Sr2HfZrO6 (space group P4/mmm, #123) (pressurized to 5 GPa) was studied in DFT (PBEsol), where its unit cell dimension a equals 4.077 angstrom, its unit-cell edge length c equals 8.156 angstrom, its ρ equals 6.625 g/cc, its average nearest-neighbor distance equals 2.204 angstrom and its mean distance between the zirconium site and the 6 closest atoms equals 2.042 angstrom.
InSbSeTe2 (space group Cm, #8) (constrained to the BiSbSeTe2 lattice) was studied in HSE06 hybrid DFT (remark: doubtful: the step to a band edge, which was taken from another method's bands, may not hold here), where its calculated Eg^dir equals 0.646 eV.
Within PBEsol+D3(BJ), orthorhombic barium iodide is found to have a calculated Eg^dir of 3.423 eV.
Ba4HfSn3O12 (space group Im-3m, #229) was studied in SevenNet-0 (machine-learned potential) (remark: without LO-TO splitting), where its maximum zone-center phonon frequency (no LO-TO splitting) equals 714 cm⁻¹.
Within AM05, MnAu2 (space group I4/mmm) (-3% biaxial strain in the (001) plane) is found to have a volume of 16 Å³/atom.
Within r2SCAN+D3(BJ), CuInAsCl (space group R3m) (on the lattice of CuGaAsCl) is found to have a calculated E_gap of 0.0 eV.
anatase-type zirconium dioxide (-3% (110) biaxial strain) was studied in DFT (PBE) (remark: doubtful), where its direction-averaged hole mass mh (harmonic mean) equals 1.690 m0.
CsCl-type AgLi (space group Pm-3m, #221) was studied in SevenNet-0 (machine-learned potential), where its formation energy from the elements equals -0.2 eV/atom.
Within MACE-MPA-0+D3(BJ) (machine-learned potential), Cs2Zn3N2Te (space group P6/mmm, #191) (remark: without LO-TO splitting) is found to have a maximum zone-center phonon frequency (no LO-TO splitting) of 685 cm⁻¹.
Within DFT (PBE), Ta2WGe6 (space group C222) (-1.5% uniaxial strain along [100]) is found to have a unit cell dimension a of 4.884 angstrom, a b-axis lattice constant of 8.687 angstrom, a unit-cell edge length c of 6.773 angstrom, a ρ of 11.34 g/cc, an average nearest-neighbor distance of 2.658 angstrom and a minimum first-shell distance around W of 2.656 angstrom.
Within DFT (PBEsol), In2Ga3P5 (space group R3m, #160) is found to have a bulk modulus B of 75 GPa.
Within HSE06@PBE, W2SSe3 (space group P-6m2, #187) (-3% uniaxial strain parallel to [11-20]) is found to have a calculated Eg^dir of 1.836 eV.
rubidium trisulfide (Rb2S3) (space group Cmc2_1, #36) (+0.5% (100) biaxial strain) was studied in HSE06@PBE, where its calculated Eg^dir equals 2.390 eV.
Within DFT (PBEsol), NaZn2 (space group P6/mmm, #191) is found to have a wavenumber of the lowest-lying optical phonon at the Brillouin zone centre (negative if imaginary) of 71.94 cm⁻¹.
Within PBE+D3, fluorite cadmium(II) fluoride (+0.8% (111) biaxial strain) is found to have a ΔE vs. the undeformed cell of 0.555 meV atom⁻¹ and a mean in-plane stress σ∥ (positive = tensile) of 0.805 GPa.
ZnHgSSe (space group Pmm2, #25) (-3% (001) biaxial strain) was studied in r2SCAN meta-GGA, where its ΔE vs. the undeformed cell equals 8.843 meV atom⁻¹ and its mean in-plane stress σ∥ (positive = tensile) equals -1.939 GPa.
InTaS2Se2 (space group Pm) (+0.5% biaxial strain in the (100) plane) was studied in PET-MAD-S 1.6+D3(BJ) (machine-learned potential), where its wavenumber of the lowest-lying optical phonon at the Brillouin zone centre (negative if imaginary) equals -58.65 cm⁻¹.
Within r2SCAN+D3(BJ), Mg3P2 (space group P-3m1) is found to have a bulk modulus B of 70 GPa.
Within DFT (PBEsol), L12 LaSn3 (space group Pm-3m) (+2.25% uniaxial strain along [001]) (remark: doubtful) is found to have a mean density of states in a window of roughly ±0.2 eV centred on EF of 0.602 states/eV per atom and an average Fermi velocity of 6.042 10⁵ m/s.
Within DFT (PBEsol), cubic zirconium dihydride (remark: doubtful: the average over energy may be far from the value at the Fermi level itself, and can even change the other way) is found to have a mean density of states in a window of roughly ±0.2 eV centred on EF of 0.458 states/eV per atom.
Within DFT-LDA, graphite (carbon) (space group P6_3/mmc, #194) (+1% (0001) biaxial strain) (remark: without LO-TO splitting) is found to have a maximum zone-center phonon frequency (no LO-TO splitting) of 1551 cm⁻¹. In experiments on unstrained C (graphite, P63/mmc), the highest zone-centre phonon is 1588 cm⁻¹ (E1u infrared-active mode, infrared spectroscopy).
Within DFT (PBEsol), ZrTaW4N6 (space group P3m1, #156) is found to have a mean density of states in a window of roughly ±0.4 eV centred on EF of 0.426 states/eV per atom.
Within DFT (PBEsol), an atomically thin sheet of SnZrTiS6 is found to have an effective mass of electrons of 0.50 m0.
MnBi2Te4 (space group R-3m, #166) was studied in rev-vdW-DF2, where its net magnetic moment μ equals 0.7 Bohr magnetons per atom.
BaSrPb2O6 (space group P4/mmm, #123) was studied in DFT (PBE), where its ρ equals 7.537 g/cc, its average nearest-neighbor distance equals 2.334 angstrom, its unit cell dimension a equals 4.327 angstrom, its unit-cell edge length c equals 8.652 angstrom and its mean distance between the lead site and the 6 closest atoms equals 2.164 angstrom.
Within DFT (PBE), KFe6Au4 (space group Fddd, #70) is found to have a unit cell dimension a of 7.628 angstrom, a b-axis lattice constant of 9.769 angstrom and a unit-cell edge length c of 21.10 angstrom.
TiSi3C4 (space group P3m1) (-1.5% uniaxial strain along [11-20]) was studied in DFT-LDA, where its direction-averaged hole mass mh (harmonic mean) equals 0.575 m0, its ΔE vs. the undeformed cell equals 3.007 meV atom⁻¹ and its uniaxial stress (tension positive) equals -5.932 GPa.
Within DFT (PBE), zinc blende boron nitride is found to have a direction-averaged hole mass mh (harmonic mean) of 0.511 m0.
Within DFT (PBE), Zn2SeTe (space group P3m1, #156) (+1% uniaxial strain parallel to [0001]) is found to have a calculated E_gap of 0.4 eV. In the lab, unstrained ZnSe0.5Te0.5 (alloy, F-43m) shows a band gap of 2.12 eV.
Within DFT (PBEsol), potassium bismuth sulfide (KBiS2) (space group Imma, #74) is found to have a total-energy difference E − E(ordered R-3m) of 133.8 meV atom⁻¹.
Ti2TaNbW4 (space group P2/m, #10) was studied in PET-OMat-S (machine-learned potential), where its G_VRH equals 53.03 GPa and its isotropic Young's modulus in the Voigt–Reuss–Hill (VRH) scheme equals 146.5 GPa.
Within r2SCAN meta-GGA, YSc3Al2N6 (space group P3m1, #156) (ordered P3m1 structure with 25% unlike-atom pairs) is found to have a relative energy vs. the P3m1 ordering with 17% heteroatomic pairs of 1.559 meV atom⁻¹.